Calculated properties

Formula  Space group  Case  Theory  Remark  Result
NbN  P-6m2  Re diffusion via vacancies, on Nb's site, paired with a vacancy of Nb  r²SCAN  this method missed its lab check  extrinsic diffusion activation energy (fixed vacancy concentration) 3.00 eV
amorphous Ga-Zn oxide (Ga:Zn = 1:5)  -  Ga atom (bonded to 4 O at 1.83 to 1.87 Å), defect-free, quenched sample 4  r2SCAN with semicore states  such values missed their lab check; a learned potential made the glass  gallium-71 quadrupolar coupling C_Q -16.1 MHz
monoclinic HfO2  P21/c  Ba on Hf's site next to a vacancy of O, charge +1, spin 1/2, on the O site with 3 Hf at a mean 2.08 Å, about C1 symmetry, nucleus: O with 2 Hf at 2.07 to 2.25 Å, 1 O at 2.31 Å and 1 Ba at 2.42 Å, with the most spin  r2SCAN on HSE06 geometries  this charge is never the stable one  e²qQ/h for ¹⁷O -10.5 MHz; local spin population from Voronoi analysis 0.622 electrons
the first intermediate in the aqueous cleavage of the Ta-O bond of TaO(OH)2-OTaO(OH)2 (a cluster model of Ta2O5) by HF2⁻  -  no further explicit waters, etchant at 1 mol/L, a path on which the metal first binds the new group; at this point: with the bond whole and a new group other than water on the metal  ωB97M-V/SMD//B3LYP-D4  -  Ta-O Wiberg bond order (bond to the leaving group) 0.76; net atomic charge of the tantalum centre from intrinsic atomic orbitals 2.00 e; q_IAO(leaving O) -0.83 e; Ta-F Wiberg bond order (new bond) 0.65
the gas-phase oxidative addition IrH(CO)3 + Si2H6 → IrH(SiH3)2(CO)3  -  -  transition-state theory with Eckart tunneling on PBE0-D3(BJ)//ωB97X-D3(BJ)  the same calculation in ωB97M-V missed its lab check on rates; may be far slower at low pressure  log10 k_HPL at 100 °C (k in cm³/molecule/s) -15.8; log10 k_HPL at 200 °C (k in cm³/molecule/s) -15.6; log10 k_HPL at 300 °C (k in cm³/molecule/s) -15.4; log10 k_HPL at 400 °C (k in cm³/molecule/s) -15.2
SiMe3Cl adsorbed on Ge(110), with one H on each top Ge atom  -  coverage 0.74 per nm², intact  HSE06-D3//r2SCAN+rVV10  not checked against measurements  ΔE_ads (negative means binding) -0.41 eV
amorphous In-Zn oxide (In:Zn = 1:3)  -  O atom (neighbours Zn at 1.89 Å (which has 4 O), Zn at 1.93 Å (4 O), Zn at 2.09 Å (4 O), In at 2.11 Å (5 O)), defect-free, quenched sample 6, 1 eV broadening, energy scale calibrated to ZnO's measured peak  r2SCAN with a full core hole  not checked against measurements; a learned potential made the glass  O K-edge σ_abs at peak 1 of 3 0.92 Mb; σ_peak (O K-edge, 2nd of 3 peaks) 0.83 Mb; photoabsorption cross-section σ at the 3rd of 3 O K-edge peaks 0.52 Mb
Mo  Im-3m  pair of substitutional nickel (replacing molybdenum) and interstitial oxygen atoms, 108-site supercell, 1.95 Å apart, sharing no host neighbours, O beside 5 Mo  r²SCAN  -  shortest O-Mo interatomic distance 1.99 angstrom
amorphous InGaZnO4 (a-InGaZnO4)  -  O atom (bonded to 3 In and 1 Zn; 2.61 Å from the defect) at an O vacancy holding two H (charge 0; as one H on metal and a hydroxyl; the missing O was bonded to 3 In; nearest metals In at 2.0 Å, In at 2.2 Å, In at 2.3 Å, Zn at 3.0 Å and In at 3.2 Å)  r²SCAN  such values missed their lab check; a learned potential made the glass; includes a lasting rearrangement of the glass  ¹⁷O NMR quadrupolar coupling parameter C_Q 1.72 MHz; quadrupole asymmetry parameter η 0.78
TiSi2  Cmcm  isolated [001] wire in vacuum, 0.78 nm in diameter,, 12 atoms per repeat, as Ti4Si8, 300 K, current along the wire  RPBE on rescaled r2SCAN geometries  not checked against measurements  ballistic conductance 3.09 G₀; ballistic electrical conductance divided by cross-section area 0.491 ×10¹⁵ S/m²; ratio of ballistic conductance per cross-sectional area to that of the bulk 1.34; conductivity normalised by its bulk value at the same constant τ 0.869; majority-spin fraction of the ballistic conductance 70 %
wurtzite AlN  P63mc  Zn on Al's site next to Zn on Al's site, charge +1, spin 3/2, about Cs symmetry, nucleus: Al with 4 N at 1.86 to 1.89 Å, 1.89 Å from the atom with the most spin  r2SCAN on HSE06 geometries  -  ²⁷Al nuclear quadrupole coupling constant (NQCC) -4.38 MHz; local spin population from Voronoi analysis -0.004 electrons
fcc Cu Σ11 (332)[1-10] symmetric tilt GB with Ru at the boundary  -  0.83 solute atoms per nm²  PBEsol  the same calculation in r2SCAN missed its lab check  lowest segregation energy E_seg,min with respect to the most stable solute site in bulk Cu (negative if bound) -0.06 eV
isolated Ta adatom at the A-type step (square microfacet) of Re(0001)  -  -  RPBE  the same calculation in r2SCAN+rVV10 missed its lab check on metal adatoms  Ead at the lower side of the step edge (isolated-atom reference, negative = stable) -7.806 eV
a single Sb adatom at an A step (with a square microfacet) of Ir(111)  -  -  transition-state theory on RPBE with r2SCAN+rVV10's prefactor  the same calculation in r2SCAN+rVV10 missed its lab check on barriers  rate constant k(25 °C) per path for terrace hops 1.4e+07 s⁻¹; rate constant k(100 °C) per path for terrace hops 1.6e+08 s⁻¹; rate constant k(250 °C) per path for terrace hops 2.5e+09 s⁻¹; rate constant k(400 °C) per path for terrace hops 1.1e+10 s⁻¹
polar orthorhombic (Pca21) ZrO2 with Sc on 6.25% of the cation sites and V on 6.25% of the cation sites  -  stress-free, one quasi-random Zr28Sc2V2O64 cell, lowest unconstrained path found for polarization reversal in 32 formula units  LDA  not checked against measurements  energy barrier for polarization reversal 8.2 meV per formula unit
SiHCl3 adsorbed on Ru/Si-terminated CsCl-type RuSi(110) precovered with 12.3 O per nm²  -  0.97 nm² cell  rev-vdW-DF2  this method missed its lab check on clean surfaces; the surface itself rearranges; the layer rearranges into a lower form than its reference; the layer has a lower arrangement that the search missed; the search may have missed a lower arrangement of the layer; may include a further rebuilding of the surface  binding energy to the surface (negative if bound) -0.43 eV
monoclinic Ga2O3  -  Be-F pair (Be_Ga–F_O), charge +1, spin 1/2, on the Ga site with 4 O at a mean 1.84 Å and the O site with 3 Ga at a mean 1.91 Å, about C1 symmetry, nucleus: Ga with 6 O at 1.91 to 2.13 Å, 2.13 Å from the atom with the most spin  r2SCAN on HSE06 geometries  the isotropic part lacks core polarization; in a test radical the isotropic part was over 25% off the all-electron value  ⁶⁹Ga isotropic hyperfine coupling -34.7 MHz; dipolar hyperfine coupling T(⁶⁹Ga) (A∥ = A_iso + 2T) -0.64 MHz
bixbyite In2O3  -  Li dopant on an In site, C2-symmetric In site, charge +1, 1 unpaired electron, no free-carrier scattering, 1e20 defects/cm³, 300 K, relaxation-time approximation  PBEsol (partly with r2SCAN force constants) + T-matrix and Boltzmann transport  the same calculation in r2SCAN missed its lab check on dopants that give free carriers; the defect's scattering is probably a little low; leaves out scattering by the defect's spin or reorientation  frequency below which phonons carry 50% of the heat 1.2 THz; Λph at 50% cumulative κph 160 nm
W  Im-3m  Y replacing W at a ⟨100⟩ dislocation of edge character, Burgers vector ⟨100⟩, line along ⟨011⟩, glide plane (011), one defect per 8.9 Å of line  RPBE on PBEsol geometries  the same calculation in r2SCAN missed its lab check  segregation energy to the dislocation, sign chosen so that positive means attraction 2.89 eV
gaseous TiCl3(NEtMe)  -  name: trichloro(ethylmethylamido)titanium  G0W0@ωB97X-D3(BJ)//ωB97X-D3(BJ)  not checked against measurements  binding energy of occupied level 7, counted from the highest, with levels of like energy grouped 13.2 eV; binding energy of occupied level 8, counted from the highest, with levels of like energy grouped 13.4 eV; binding energy of occupied level 9, counted from the highest, with levels of like energy grouped 13.9 eV; binding energy of occupied level 10, counted from the highest, with levels of like energy grouped 14.7 eV; binding energy of occupied level 11, counted from the highest, with levels of like energy grouped 15.0 eV; binding energy of occupied level 12, counted from the highest, with levels of like energy grouped 15.7 eV
alpha-quartz SiO2  P3221  Hf on Si's site next to Hf on Si's site, in its lowest form at each charge  HSE06  not checked against measurements  V_rel (q = -1, EF = VBM) 50.2 Å3; relaxation volume ΔV_rel of the -1 charge state, Fermi energy at the conduction band edge 33.4 Å3
aqueous germanium–germanium bond oxidation in the Ge(OH)2F–GeH3 cluster model of Ge with peracetic acid as the oxidant  -  3 further explicit waters, etchant at 1 mol/L, an alternative to the lowest path found, multistep oxidation  LC-ωPBE-D3(BJ)/SMD//B3LYP-D4  this method missed its lab check; ωB97M-V's barriers for Ge and SiGe are far above those from measured etch rates  ΔG‡(25 °C, largest rise from reactants or any earlier minimum) 133.2 kJ/mol
free-standing (001) slab of tetragonal (P42/nmc) Hf0.5Zr0.5O2 with 6 cation layers  -  indexed on a 3.6 × 3.6 × 5.2 Å cell, Hf and Zr in alternate planes, with 1 NH3 taken up on each face per 26 Å² cell  one-shot HSE06 on r2SCAN+rVV10 orbitals and geometries  not checked against measurements; the film left that phase as it relaxed, and what it became depends on the search; the bare film is only metastable  total-energy change on adsorption per NH3 added to the pristine slab (negative if stabilizing) -1.436 eV
additional N atom in a-Ta50C25N25  -  mean over cells  r²SCAN  not checked against measurements; a most stable site has a host atom moved to another place, and a lower one may have been missed; a cell of the glass isn't fully settled; a learned potential made the glass  ZPE contribution to the solution energy at the most stable site, referenced to N2 molecules in the gas phase 0.02 eV
non-crystalline In–Ga–Zn oxide with [In]:[Ga]:[Zn] = 3:2:1  -  O atom (bonded to 2 In, 1 Ga and 1 Zn at 1.83 to 2.29 Å), defect-free, quenched sample 5  LAK on r2SCAN geometries  such values missed their lab check; a learned potential made the glass  ¹⁷O NMR quadrupolar coupling parameter C_Q -3.73 MHz
reaction Ru(cymene)(chd)* → Ru(cyclo[C(C(CH3)2)CHCHC(CH3)CHCH])(chd)* + H* on Ru(0001) precovered with 7.5 O per nm²  -  1.59 nm² cell, chd: 1,3-cyclohexadiene, cymene: p-cymene  r2SCAN+rVV10//rev-vdW-DF2  the same calculation in rev-vdW-DF2 missed its lab check on clean surfaces' barriers; any barrier to entering the layer is left out  transition-state energy relative to the gas-phase reactant -0.76 eV
bare MgO(100)  -  Mo atom (bonded to 6 C) of intact adsorbed Mo(CO)6, coverage 0.71 per nm²  PBEsol ΔSCF on r2SCAN+rVV10 geometries  not checked against measurements; a bond of the surface opens; less sure for a transition metal in a compound  Mo 3d5/2 XPS binding-energy shift relative to Mo bonded to 6 C in gas-phase molybdenum hexacarbonyl -2.16 eV
wurtzite GaN  P63mc  Ca on Ga's site next to a vacancy of Ga, net spin 1 μB at charge -1 and 2 μB at charge -2, in a metastable form at charge -2  HISS  one charge is never the lowest (negative U); the pair isn't bound at some charges; such values missed their lab check  vertical absorption energy for exciting an electron from the defect at charge -2 to the conduction band 1.59 eV; vertical emission energy for radiative hole capture at charge state -2 2.47 eV
zircon-type HfSiO4  -  vanadium dopant on a Hf site  r2SCAN with HSE06 band edges  such peaks were too low in GaN; this method missed its lab check on levels  peak emission energy Eem for electron capture at charge 0 (if radiative) 3.09 eV
CH2CHCHC* dissociation to CHCHCHC* and H* on NiSi(010) with mixed Ni/Si termination (indexed with b < a < c)  -  -  RPBE//rev-vdW-DF2  not checked against measurements; the surface itself rearranges  energy of reaction with all species adsorbed separately 0.04 eV
Ge-substituted AlSb (F-43m, 1.56% Ge occupancy on the Sb site, 2.7×10²⁰ cm⁻³)  -  periodic array of neutral dopants, at the undoped r2SCAN+rVV10 lattice, no spin-orbit coupling  LAK on r2SCAN geometries  not checked against measurements  host-core-aligned shift of the valence band maximum (VBM) with doping 0.047 eV; spectral weight retained by the valence band edge 98 %; VBM weight on Ge 2.3 %; EC(doped) − EC(undoped) with the host cores aligned 0.024 eV; retained spectral weight at the conduction band minimum (CBM) 100 %; Ge character at the bottom of the conduction band 0.3 %
shorted metal-ferroelectric-metal structure of Pca2_1 Hf0.5Zr0.5O2(001) with Ti-terminated TiN(111) as top and bottom electrodes  -  8 cation planes thick, ordered alloy, rock-salt TiN strained to fit the film, abrupt single-domain model, polarization counted from cubic fluorite, with Y in place of all the outermost cations and 1/2 O removed for each outermost cation at its top interface, polarized toward the top interface, planes counted from the interface that the polarization points away from  r2SCAN+rVV10  not checked against measurements  layer-averaged cation Bader charge (cation layer 1) 2.19 e; layer-averaged cation Bader charge (cation layer 2) 2.67 e; layer-averaged cation Bader charge (cation layer 3) 2.67 e; layer-averaged cation Bader charge (cation layer 4) 2.67 e; layer-averaged cation Bader charge (cation layer 5) 2.67 e; layer-averaged cation Bader charge (cation layer 6) 2.67 e